Computed values

compound & case & theory & remark & NQCC C_Q for Ga-71 [MHz] \\
\hline
InGaZnO4 (amorphous, low density, 5.53 g/cm³) & Ga atom (bonded to 4 O and 1 H; to 4 O without the defect; 1.80 Å from the defect) at interstitial H (charge -1; as H on metal; nearest metals Zn at 1.7 Å, Ga at 1.8 Å, Zn at 2.2 Å, Ga at 2.9 Å and Ga at 3.1 Å) & HSE06 on r2SCAN geometries & such values missed their lab check; a learned potential made the glass; usually not the lowest form at this charge & -10.8 \\